Computed values

reaction Ru(CH2CHCHCH)(PhEt)* → Ru(PhEt)* + CH2CHCHCH* on Ru(10-11), PhEt: ethylbenzene / optB88-vdW//rev-vdW-DF2 (remark: this method puts whole depositions too far uphill) / reaction energy with each species adsorbed separately: -0.45 eV
step in which adsorbed C₂H₅ and adsorbed O react to give adsorbed CH₃CH and adsorbed OH on Mo(111) / optB88-vdW//rev-vdW-DF2 (remark: not checked against measurements) / reaction energy with each species adsorbed separately: 0.58 eV